amorphous In-Zn mixed oxide with a molar In-to-Zn ratio of 5:1, O atom (bonded to 4 In; 3.83 Å from the defect) at interstitial H (charge +1; as a hydroxyl; nearest metals In at 2.6 Å, In at 2.6 Å, In at 2.6 Å, In at 2.8 Å and Zn at 2.8 Å)
functional: LAK on r2SCAN geometries
remark: such values missed their lab check; a learned potential made the glass; includes a lasting rearrangement of the glass
¹⁷O quadrupole coupling constant (C_Q): 1.32 MHz